Computed values

Zr3Br2Cl4 (P3m1, no. 156) was studied in HSE06+D3, where its lattice parameter a equals 3.420 Å, its unit cell dimension c equals 20.64 Å, its density equals 4.567 g/cc and its mean nearest-neighbour distance equals 2.632 Å.
Within r2SCAN meta-GGA, La3Ga (P4/mmm, no. 123) is found to have an elastic tensor component C13 of 26.49 GPa, an elastic tensor component C33 of 25.47 GPa, an elastic tensor component C44 of 26.87 GPa, a ν_H of 0.306, a speed of sound (longitudinal, polycrystalline) of 2.654 km/s and a transverse elastic wave velocity in the polycrystal of 1.404 km/s.
Within DFT-LDA, TiMoCo6 (P-6m2, no. 187) (pressurized to 16 GPa) is found to have a density of states within about 0.2 eV of the Fermi energy of 0.868 states/eV per atom.
MnGe4S5 (I4, no. 79) was studied in PET-OMat-S (machine-learned potential) (remark: not the ground state), where its G_VRH equals 14.45 GPa, its Young's modulus E in the Hill approximation equals 37.76 GPa, its elastic tensor component C11 equals 93.20 GPa, its elastic tensor component C12 equals 11.90 GPa, its elastic tensor component C13 equals 3.64 GPa and its elastic tensor component C33 equals 71.87 GPa.
ZrIr3Ge2Si2 (Pm) was studied in HSE06 hybrid DFT, where its density of states within about 0.2 eV of the Fermi energy equals 0.319 states/eV per atom.
ordered AgSn1.5Ge0.5As3 (P1, no. 1) was studied in MACE-MPA-0 (machine-learned potential), where its mean atomic volume equals 27.5 Å³ per atom.
Within r2SCAN meta-GGA, Ag3P11 (Cm, no. 8) (-1% biaxial strain parallel to (100)) is found to have an ε_⊥ (normal to the (100) plane) of 0.532 %.
FeGaO4 (I41md, no. 109) (-1.6% biaxial strain parallel to (001)) was studied in HSE06 hybrid DFT, where its magnetic moment per atom equals 0.00 μB/atom.